RPBE on r2SCAN geometries gives Mo on Cu's site at the top of the slip by 1/2[1-10] on (110) in Cu [Fm-3m] (remark: not checked against measurements) an E_seg at the site nearest the fault plane, negative for binding of 0.141 eV and a segregation energy at the lowest-energy site near the fault (negative = bound) of -0.043 eV.
r2SCAN+rVV10 on rescaled rev-vdW-DF2 geometries gives one Sb atom filling a single Si vacancy in the top atomic layer of the Si-terminated (011) facet of IrSi (cell edges b₀ < a₀ < c₀) (remark: the same calculation in rev-vdW-DF2 missed its lab check on pure metals; reference state: a whole plane shifted sideways, so it may depend on the slab's size) a segregation energy relative to the equivalent site 4.5 Å below the surface (negative if this site is favored) of -1.69 eV.
r2SCAN (VASP) predicts that Se substituting for P at the (111) coherent twin boundary in boron phosphide [F-43m] (rotational twin, defect charge q = +1) (remark: not checked against measurements; uncertain by about 0.005 eV from the potential step across the fault) has a dopant segregation energy at the site closest to the fault plane, taken from the side of the polar fault with the lower dopant energy, negative values meaning segregation is favored of 0.003 eV and a dopant segregation energy at the most favorable site near the fault, taken from the side of the polar fault with the lower dopant energy, negative values meaning segregation is favored of -0.003 eV.
rev-vdW-DF2 predicts that Si-terminated C49-TiSi2(021) with one Ti atom 1.3 Å below the surface replaced by Al (axes a < c < b, Al relaxes off the site) (remark: this method missed its lab check on pure metals; the real surface would probably be partly covered by its own adatoms; reference state: metastable, as a structure with a displaced host atom lies lower) has a segregation energy relative to the equivalent site 4.5 Å below the surface (negative if this site is favored) of -1.21 eV.
r2SCAN predicts that manganese on a scandium site at an antiphase domain boundary lying on (111) in scandium trialuminide [Pm-3m] (1/2[1-10] translation across the fault plane) (remark: not checked against measurements; the reference site may not be converged) has an E_seg at the site nearest the fault plane, negative for binding of -0.527 eV and a change in fault energy per 1% of sites, estimated for a dilute random solid solution of -6.0 mJ/m².
r2SCAN predicts that In on Pt's site at the top of the slip by 1/6[11-2] on (111) in Pt [Fm-3m] (remark: not checked against measurements) has an E_seg at the site nearest the fault plane, negative for binding of -0.118 eV and a change in fault energy per 1% of sites, estimated for a dilute random solid solution of -7.2 mJ/m².
HSE06 on r2SCAN geometries (VASP) predicts that As substituting for In at the (111) coherent twin boundary in indium phosphide [F-43m] (rotational twin, defect charge q = 0) (remark: not checked against measurements) has an E_seg at the site nearest the fault plane, negative for binding of -0.017 eV and a segregation energy at the lowest-energy site near the fault (negative = bound) of -0.050 eV.
RPBE on rescaled rev-vdW-DF2 geometries predicts that N in place of one Si atom in the top plane of the Co/Si-terminated CoSi(100) surface (N relaxes off the site) (remark: the same calculation in rev-vdW-DF2 missed its lab check on pure metals) has a segregation energy relative to the equivalent site 4.4 Å below the surface (negative if this site is favored) of -1.72 eV.
r2SCAN gives C solute atom at an N lattice site near the I2 SF on (0001) of indium nitride [P6_3mc] (charge state -1) (remark: not checked against measurements) a dopant segregation energy at the site closest to the fault plane, taken from the side of the polar fault with the lower dopant energy, negative values meaning segregation is favored of 0.060 eV and a dopant segregation energy at the most favorable site near the fault, taken from the side of the polar fault with the lower dopant energy, negative values meaning segregation is favored of -0.017 eV.
PBEsol on rescaled r2SCAN geometries (VASP) gives Ge on Ga's site at the intrinsic stacking fault on (111) in GaP [F-43m] (charge +1) (remark: not checked against measurements; uncertain by about 0.005 eV from the potential step across the fault) a dopant segregation energy at the site closest to the fault plane, taken from the side of the polar fault with the lower dopant energy, negative values meaning segregation is favored of 0.000 eV and a dopant segregation energy at the most favorable site near the fault, taken from the side of the polar fault with the lower dopant energy, negative values meaning segregation is favored of -0.003 eV.
HSE06 on r2SCAN geometries gives Ca substituting for Cd at the (111) coherent twin boundary in cadmium telluride [F-43m] (rotational twin, defect charge q = 0) (remark: not checked against measurements) an E_seg at the site nearest the fault plane, negative for binding of -0.018 eV and a segregation energy at the lowest-energy site near the fault (negative = bound) of -0.023 eV.
BEEF-vdW on rescaled rev-vdW-DF2 geometries predicts that a single Ta-for-Ni substitution in the outermost atomic layer of the Ni-terminated (100) facet of δ-Ni2Si (cell edges b₀ < a₀ < c₀) (remark: the same calculation in rev-vdW-DF2 missed its lab check on pure metals; run without spin, though it may be magnetic; reference state: run without spin, though it may be magnetic) has a segregation energy relative to the equivalent site 4.4 Å below the surface (negative if this site is favored) of 0.62 eV.